crystal & system & method & remark & C_Q(¹⁷O) [MHz] & asymmetry η$_{Q}$ of the quadrupole coupling tensor \\
\hline
InGaZnO$_{4}$ quenched into the amorphous state at 270 K ps⁻¹ & O atom (bonded to 1 In, 1 Ga and 2 Zn; 4.00 Å from the defect) at interstitial H (charge -1; as a hydroxyl; nearest metals Zn at 2.5 Å, Ga at 2.6 Å, Zn at 2.6 Å, Ga at 2.8 Å and In at 2.8 Å) & r²SCAN & such values missed their lab check; a learned potential made the glass; it may ionize in a larger cell; metals trap two of the electrons, and in HSE06 such forms are almost never as stable as charge +1 & 2.54 & 0.54 \\